formula	space group	system	functional	remark	result
MgGeAs2	Pna2_1, No. 33	-	PET-OMat-S (machine-learned potential)	-	lowest q = 0 optical phonon frequency ν_opt (minus sign if imaginary) 51.57 cm⁻¹
TiRuNi2Si8	Cmmm	-	DFT-PBEsol	-	a-axis lattice constant 7.021 Å; unit-cell edge length b 13.10 Å; cell parameter along the c axis 3.670 Å; mass density 4.833 g/cm3; average nearest-neighbor distance 2.358 Å; minimum first-shell distance around Ti 2.561 Å
CrNbS4 (chromium niobium sulfide)	P-6m2, No. 187	-1.2% biaxial strain in the (0001) plane	rVV10	doubtful	density of electronic states g(E) within roughly 0.2 eV on either side of the Fermi level 0.455 states/eV per atom; E_strained − E_unstrained 3.872 meV atom⁻¹; average in-plane stress (σ_xx + σ_yy)/2 (tensile > 0) -2.835 GPa
MnCoF2Cl2	Cmmm, No. 65	-	DFT-PBE	-	magnetic moment per atom 0.33 μB/atom
Hf2SSe3	P3m1	-	PBE+D3(BJ)	-	mass density 7.335 g/cm3; average nearest-neighbor distance 2.626 Å; a-axis lattice constant 3.689 Å; cell parameter along the c axis 12.02 Å; ⟨d_NN⟩ (Hf site, 6-fold coordination) 2.637 Å
InGaPSb	P3m1	-	PET-OMAD-S (machine-learned potential)	-	formation energy per atom -0.16 eV atom⁻¹
Cd2BeS2Se	P3m1, No. 156	-	PET-OMat-S (machine-learned potential)	-	bulk elastic modulus 55 GPa
intermetallic LiAl3	P6_3/mmc, No. 194	on the lattice of LiZn3	DFT-r2SCAN	-	average nearest-neighbor distance 2.659 Å; ⟨d_NN⟩ (Al site, 12-fold coordination) 2.693 Å
intermetallic CoNiAl	I4mm, No. 107	+3% uniaxial strain along [110]	DFT-PBE	-	average lateral strain -0.886 %
ordered InSb0.5As0.5	I2_12_12_1, No. 24	-	PET-OMat-S (machine-learned potential)	-	mean atomic volume 32.9 A^3/atom
ordered W0.25Mo0.75	P2/m, No. 10	+3% uniaxial strain along [100]	rVV10	-	density of electronic states g(E) within roughly 0.2 eV on either side of the Fermi level 0.590 states/eV per atom; average electron speed at the Fermi level 6.702 10⁵ m/s; E_strained − E_unstrained 11.90 meV atom⁻¹; σ (uniaxial, tension positive) 7.934 GPa
LiAgS2	Pnnm	-	DFT (LDA)	-	formation energy per atom -0.55 eV atom⁻¹
MgGeO3	R-3, No. 148	on the lattice of MgSiO3	DFT (LDA)	-	directionally averaged hole effective mass (harmonic mean) 1.450 m_0
intermetallic Cu2AuAl	Fm-3m, No. 225	-	DFT-r2SCAN	-	mean atomic volume 13.7 A^3/atom
ordered GaP0.5As0.5	P-4m2, No. 115	on the lattice of In2PAs	PET-OMAD-S (machine-learned potential)	-	bulk elastic modulus 23 GPa
ordered Sn0.5Ge0.5Si2N4	Pm, No. 6	-	RPBE	doubtful: it includes the strain energy of another functional's geometry	formation energy per atom -0.36 eV atom⁻¹